Simulation summary

compound	symmetry	method	result
Cr2 N5 Nb2 V1	Imm2, #44	HSE12	calculated E_gap 0.00 eV
S1 Sb1	C2/m, #12	r2SCAN+D3(BJ)	density of electronic states g(E) within roughly 0.2 eV on either side of the Fermi level 0.092 states/eV per atom